Simulation summary

Calculations on Sn_B-doped cubic BN (F-43m) at 3.12% B-site occupancy (2.7×10^21 cm^-3) (periodic dopants in charge state q = 0, undoped lattice parameters from r2SCAN, w/o SOC) with TASK on r2SCAN geometries (remark: not checked against measurements) yield a Fermi level above the conduction band edge (undoped host with as many electrons in jellium) of 0.790 eV. Calculations on P4̅m2 InAlP2 with Te at 1.4×10²¹ cm⁻³ on 6.25% of P sites (long-range-ordered alloy, regularly spaced neutral dopants, constrained to the pristine r2SCAN cell, no SO coupling) with HSE06 on r2SCAN geometries (remark: not checked against measurements; the sampled k-points may miss some valleys) yield a Fermi level above the conduction band edge of 0.431 eV. With TASK on r2SCAN geometries, we obtain for AlAs (F-43m) with 6.25% of the As atoms replaced by Te (1.4×10²¹ cm⁻³) (periodic dopants in charge state q = 0, undoped lattice parameters from r2SCAN, w/o SOC) (remark: not checked against measurements) a Fermi level above the conduction band edge (undoped host with as many electrons in jellium) of 0.542 eV. With DFT-r2SCAN, we obtain for R3m-structured InGaZnO4 with 7.7×10²⁰ Y atoms per cubic centimeter in place of 6.25% of its Zn atoms (layered Ga/Zn ordering, periodically repeated neutral impurities, r2SCAN lattice of the pure host crystal, spin-orbit coupling not included) (remark: not checked against measurements) a Fermi level above the conduction band edge (undoped host with as many electrons in jellium) of 1.003 eV. With LAK on r2SCAN geometries, we obtain for heavily tin-doped InN (P63mc, 6.25% of the indium replaced, 2.0×10²¹ dopant atoms/cm³) (periodic dopants in charge state q = 0, undoped lattice parameters from r2SCAN, w/o SOC) (remark: not checked against measurements) a Fermi level above the conduction band edge of 2.023 eV. With TASK on r2SCAN geometries, we obtain for BP (space group F-43m) doped with 6.7×10²⁰ cm⁻³ Sn occupying 1.56% of the B sublattice (periodic dopants in charge state q = 0, undoped lattice parameters from r2SCAN, w/o SOC) (remark: not checked against measurements) a Fermi level above the conduction band edge (undoped host with as many electrons in rigid bands) of 0.199 eV and a density of states at the Fermi level (undoped host with as many electrons in rigid bands) of 4.9e+21 per eV per cm³. With HSE06 on r2SCAN geometries, we obtain for Zn2SnO4 (P4122) with 6.25% of the Zn sites occupied by Al (1.5×10²¹ cm⁻³) (ordered neutral dopants, site CN = 6 (O neighbors), undoped-host lattice (r2SCAN), site sym. 2, w/o SOC) (remark: not checked against measurements) a Fermi level above the conduction band edge (undoped host with as many electrons in rigid bands) of 1.385 eV and a density of states at the Fermi level (undoped host with as many electrons in rigid bands) of 2.2e+21 per eV per cm³. Calculations on In2O3 (Ia-3) with Re on 3.12% of the In sites (9.5×10²⁰ cm⁻³) (periodic array of neutral dopants, site beside 6 O, at the undoped r2SCAN lattice, site symmetry -3, no spin-orbit coupling) with TASK on r2SCAN geometries (remark: not checked against measurements) yield a Fermi level above the conduction band edge (undoped host with as many electrons in rigid bands) of 1.110 eV and a density of states at the Fermi level (undoped host with as many electrons in rigid bands) of 1.6e+21 per eV per cm³. With LAK on r2SCAN geometries, we obtain for InGaZnO4 (R3m) with Ce on 11.1% of the In sites (1.4×10²¹ cm⁻³) (crystal with Ga and Zn in separate layers, periodic array of neutral dopants, at the undoped r2SCAN lattice, no spin-orbit coupling) (remark: not checked against measurements; dopant states pin the Fermi level, so the carrier count is an estimate) a Fermi level above the conduction band edge of 0.671 eV. With TASK on r2SCAN geometries, we obtain for bromine-doped SnO2 (P42/mnm) with [Br_O] = 5.7×10²⁰ cm⁻³ (1.04% of that sublattice) (host at its undoped r2SCAN lattice constants, regularly spaced neutral dopants with local mm2 symmetry, without spin-orbit effects) (remark: not checked against measurements; another form is close in energy, and other methods may prefer it) a Fermi level above the conduction band edge (undoped host with as many electrons in rigid bands) of 0.827 eV and a density of states at the Fermi level (undoped host with as many electrons in rigid bands) of 1.2e+21 per eV per cm³. With DFT-r2SCAN, we obtain for Si3Ge:Te (P-4m2, [Te] = 3.8×10²⁰ cm⁻³, 1.04% of Si sites) (ordered-alloy crystal, periodically repeated neutral dopant, C2v site next to 2 Si and 2 Ge, fixed undoped r2SCAN cell, no spin–orbit coupling) (remark: not checked against measurements; another form is close in energy, and other methods may prefer it) a Fermi level above the conduction band edge (undoped host with as many electrons in rigid bands) of 0.403 eV and a density of states at the Fermi level (undoped host with as many electrons in rigid bands) of 4.2e+21 per eV per cm³.